Simulation summary

When barium monoferrite (BaFe2O4) in Cc, monoclinic is calculated with r2SCAN+U, the density is 4.37 g/cm³. In the lab, BaFe2O4 (hexagonal, P63/mmc) shows a density of 4.78 g/cm³ (298 K, X-ray).
We ran r2SCAN meta-GGA on LaPt2Al in I41/amd and found that its density is 11.20 g/cm³, its E_hull (compound itself excluded from the hull) is -20 meV/atom, its cohesive energy E_c is 5.95 eV/atom and its density of states at the Fermi energy is 0.45 per eV per atom.
When YPaBr8 in Cm, monoclinic is calculated with r2SCAN+rVV10, the density is 4.77 g/cm³, the E_hull (compound itself excluded from the hull) is 36 meV/atom and the cohesive energy E_c is 4.06 eV/atom.
We ran r2SCAN meta-GGA on Li3ScP2 in P-3m1, trigonal and found that its density is 2.42 g/cm³, its E_hull (compound itself excluded from the hull) is 29 meV/atom and its cohesive energy E_c is 3.66 eV/atom.
When LiCrGeO4 in P-4m2, tetragonal is calculated with r2SCAN+U, the density is 4.69 g/cm³. When LiCrGeO4 (spinel, Fd-3m) is measured, the density is 4.72 g/cm³ (X-ray density).
We ran r2SCAN meta-GGA on CsZnAsSe4 in I-4, tetragonal and found that its density is 4.27 g/cm³ and its cohesive energy E_c is 2.80 eV/atom.
When strontium metatantalate (SrTa2O6) in P-31m, trigonal is calculated with DFT (PBE), the density is 6.80 g/cm³, the E_hull (compound itself excluded from the hull) is 13 meV/atom and the cohesive energy E_c is 7.08 eV/atom.
When LiMn2F6 in P21/c is calculated with DFT (PBE), the density is 3.55 g/cm³, the E_hull (compound itself excluded from the hull) is -2 meV/atom, the cohesive energy E_c is 4.35 eV/atom and the density of states at the Fermi energy is 0.15 per eV per atom.
We ran r2SCAN meta-GGA on Th5Sn3B in P6_3/mcm, hexagonal and found that its density is 9.95 g/cm³, its E_hull (compound itself excluded from the hull) is -9 meV/atom, its cohesive energy E_c is 5.68 eV/atom and its density of states at the Fermi energy is 0.77 per eV per atom.
When Rb2CuFeCl6 in I4/mmm, tetragonal is calculated with r2SCAN+U+rVV10, the density is 3.49 g/cm³ and the E_hull (compound itself excluded from the hull) is 11 meV/atom.
When ThTi2N4 in Cmmm, orthorhombic is calculated with r2SCAN meta-GGA, the density is 7.10 g/cm³, the E_hull (compound itself excluded from the hull) is 155 meV/atom, the cohesive energy E_c is 6.52 eV/atom and the density of states at the Fermi energy is 0.16 per eV per atom.
When manganese(II) phosphide (Mn3P2) in P4_2/mcm, tetragonal is calculated with r2SCAN+rVV10, the density is 4.23 g/cm³, the E_hull (compound itself excluded from the hull) is 73 meV/atom and the cohesive energy E_c is 4.01 eV/atom. Experimentally, Mn3P2 (phase not stated) has a density of 5.12 g/cm³ (291 K).
We ran r2SCAN+rVV10 on Cs3Rb2Ca2Cl9 in Cmc2_1, orthorhombic (NSP calculation) and found that its density is 2.84 g/cm³ and its cohesive energy E_c is 3.77 eV/atom.
We ran r2SCAN meta-GGA on KCu4Se3 in P4/mmm, tetragonal and found that its density is 5.67 g/cm³, its E_hull (compound itself excluded from the hull) is 13 meV/atom, its cohesive energy E_c is 3.45 eV/atom and its density of states at the Fermi energy is 0.37 per eV per atom.
We ran r2SCAN+U on Li3Co2RuO6 in C2 and found that its density is 5.12 g/cm³ and its E_hull (compound itself excluded from the hull) is 5 meV/atom.
We ran r2SCAN+D4 on HgAuSF in P21/c and found that its density is 9.05 g/cm³.
When Tl2CrO4 in C2/m (no spin) is calculated with DFT (PBE), the density is 6.28 g/cm³ and the cohesive energy E_c is 4.43 eV/atom. As measured, Tl2CrO4 (Pnma) has a density of 6.94 g/cm³.
We ran r2SCAN meta-GGA on MgNi(CN)2 in R-3m, rhombohedral and found that its density is 3.18 g/cm³, its E_hull (compound itself excluded from the hull) is 358 meV/atom, its cohesive energy E_c is 5.34 eV/atom and its density of states at the Fermi energy is 0.13 per eV per atom.
We ran r2SCAN meta-GGA on Li4Cd6Se5S3 in P-4m2, tetragonal and found that its density is 4.58 g/cm³, its E_hull (compound itself excluded from the hull) is 25 meV/atom and its cohesive energy E_c is 2.89 eV/atom.
When cobalt monoxide (CoO) in F-43m, cubic is calculated with r2SCAN+U, the density is 5.24 g/cm³. Experiment gives CoO (rock salt, Fm-3m) a density of 6.44 g/cm³ (303 K, X-ray density).
When Cs3Sn2Br7 in I4/mmm, tetragonal is calculated with r2SCAN meta-GGA, the density is 3.95 g/cm³, the E_hull (compound itself excluded from the hull) is 5 meV/atom and the cohesive energy E_c is 2.96 eV/atom.
We ran DFT (PBE) on Pt3Cu3Al2 in Pn-3m, cubic and found that its density is 12.43 g/cm³, its E_hull (compound itself excluded from the hull) is 64 meV/atom, its cohesive energy E_c is 4.80 eV/atom and its density of states at the Fermi energy is 0.31 per eV per atom.
We ran r2SCAN+rVV10 on anti-K2NiF4-type Ca4Bi2O and found that its density is 5.40 g/cm³, its E_hull (compound itself excluded from the hull) is -75 meV/atom and its cohesive energy E_c is 4.16 eV/atom.
We ran DFT (PBE) on Ti4Os7Si6 in Im-3m, cubic and found that its density is 11.38 g/cm³, its E_hull (compound itself excluded from the hull) is 87 meV/atom, its cohesive energy E_c is 6.87 eV/atom and its density of states at the Fermi energy is 0.31 per eV per atom.
We ran r2SCAN+rVV10 on ZnCrReO6 in P4_2nm, tetragonal and found that its density is 7.10 g/cm³ and its cohesive energy E_c is 5.30 eV/atom.
We ran r2SCAN meta-GGA on VCl2 in Pnnm and found that its density is 3.23 g/cm³ and its cohesive energy E_c is 4.10 eV/atom. When VCl2 (P-3m1) is measured, the density is 3.09 g/cm³ (293 K) and the cohesive energy is 3.98 eV per atom (heats of formation).
When CuPt5O8 in P-4m2, tetragonal is calculated with r2SCAN meta-GGA, the density is 11.35 g/cm³, the E_hull (compound itself excluded from the hull) is 40 meV/atom, the cohesive energy E_c is 4.51 eV/atom and the density of states at the Fermi energy is 0.39 per eV per atom.
When Lu2Pt3Si in P-1, triclinic is calculated with r2SCAN meta-GGA, the density is 14.51 g/cm³, the E_hull (compound itself excluded from the hull) is 53 meV/atom, the cohesive energy E_c is 6.31 eV/atom and the density of states at the Fermi energy is 0.40 per eV per atom.
When TiSi2S4Cl3 in Imma, orthorhombic is calculated with r2SCAN+rVV10, the density is 2.25 g/cm³ and the cohesive energy E_c is 4.30 eV/atom.
We ran r2SCAN+D4 on ZrCl2 in P-1 and found that its density is 3.99 g/cm³.
We ran r2SCAN+rVV10 on Tl2PbHfSe4 in C2/c and found that its density is 8.24 g/cm³, its E_hull (compound itself excluded from the hull) is -11 meV/atom and its cohesive energy E_c is 4.11 eV/atom.
When Mg2Si in P63/mmc is calculated with DFT (PBE), the density is 2.25 g/cm³, the E_hull (compound itself excluded from the hull) is 156 meV/atom, the cohesive energy E_c is 2.52 eV/atom and the density of states at the Fermi energy is 0.33 per eV per atom. As measured, Mg2Si (antifluorite, Fm-3m) has a density of 1.99 g/cm³.